{"formula": "CoO3Te", "sg": "Pnma", "xc": "r2SCAN+U", "rms atomic displacement of cobalt per Cartesian direction at 298 K [Å]": 0.081, "rms atomic displacement of tellurium per Cartesian direction at 298 K [Å]": 0.069, "rms atomic displacement of oxygen per Cartesian direction at 298 K [Å]": 0.086}
{"formula": "BaCaCrF7", "sg": "P2/c", "xc": "r2SCAN+U", "rms atomic displacement of barium per Cartesian direction at 298 K [Å]": 0.099, "rms atomic displacement of calcium per Cartesian direction at 298 K [Å]": 0.087, "rms atomic displacement of chromium per Cartesian direction at 298 K [Å]": 0.080, "rms atomic displacement of fluorine per Cartesian direction at 298 K [Å]": 0.117}
{"formula": "PdPtF6", "sg": "R-3", "xc": "r2SCAN", "rms atomic displacement of palladium per Cartesian direction at 298 K [Å]": 0.093, "rms atomic displacement of platinum per Cartesian direction at 298 K [Å]": 0.085, "rms atomic displacement of fluorine per Cartesian direction at 298 K [Å]": 0.121}
{"formula": "AlCV3", "sg": "Cmcm", "xc": "r2SCAN", "rms atomic displacement of vanadium per Cartesian direction at 298 K [Å]": 0.063, "rms atomic displacement of aluminum per Cartesian direction at 298 K [Å]": 0.069, "rms atomic displacement of carbon per Cartesian direction at 298 K [Å]": 0.065}
{"formula": "Cu4NaO12Te2Tl3", "sg": "C2/m", "xc": "r2SCAN", "rms atomic displacement of sodium per Cartesian direction at 298 K [Å]": 0.125, "rms atomic displacement of thallium per Cartesian direction at 298 K [Å]": 0.190, "rms atomic displacement of copper per Cartesian direction at 298 K [Å]": 0.097, "rms atomic displacement of tellurium per Cartesian direction at 298 K [Å]": 0.080, "rms atomic displacement of oxygen per Cartesian direction at 298 K [Å]": 0.102}
{"formula": "CoNiO6Y2", "sg": "P2_1/c", "xc": "r2SCAN+U", "rms atomic displacement of yttrium per Cartesian direction at 298 K [Å]": 0.066, "rms atomic displacement of nickel per Cartesian direction at 298 K [Å]": 0.061, "rms atomic displacement of cobalt per Cartesian direction at 298 K [Å]": 0.054, "rms atomic displacement of oxygen per Cartesian direction at 298 K [Å]": 0.074}
{"formula": "Bi2Ni", "sg": "C2/m", "xc": "r2SCAN+rVV10", "rms atomic displacement of nickel per Cartesian direction at 298 K [Å]": 0.107, "rms atomic displacement of bismuth per Cartesian direction at 298 K [Å]": 0.106}
{"formula": "InPdTh", "sg": "P-62m", "xc": "r2SCAN", "rms atomic displacement of thorium per Cartesian direction at 298 K [Å]": 0.083, "rms atomic displacement of palladium per Cartesian direction at 298 K [Å]": 0.096, "rms atomic displacement of indium per Cartesian direction at 298 K [Å]": 0.085}